Cu₆GaGe (copper gallium germanide) [Pmm2] was studied in r2SCAN, where its Cu 3d electron count per atom (filled states) equals 9.7, its EF-referenced center of mass of the occupied Cu 3d partial DOS equals -3.39 eV, its Ga 4s electron count per atom (filled states) equals 1.4, its EF-referenced center of mass of the occupied Ga 4s partial DOS equals -7.31 eV, its Ga 4p electron count per atom (filled states) equals 2.9 and its EF-referenced center of mass of the occupied Ga 4p partial DOS equals -3.96 eV.